Simulation summary

Task: estimate the r2SCAN ΔSCF on r2SCAN+rVV10 geometries result for a Mo atom (in C5MoO5; bonded to 5 C, and to 2 Mo of the surface) of the adsorbed product of the step Mo(CO)6 → Mo(CO)5* + CO* on bare Mo(110) (coverage 0.89 per nm²) (remark: its lab check passed, but had no case like this; the product may have lower forms; less sure for a transition metal in a compound).
Answer: EB(Mo 3d5/2) (EF = 0, calibrated to one experimental line) 227.79 eV, Mo 3d5/2 CLS relative to the substrate component -0.10 eV, ΔBE_initial(Mo 3d5/2) vs. substrate peak -0.30 eV and core-hole screening contribution to the Mo 3d5/2 BE shift relative to the substrate signal 0.20 eV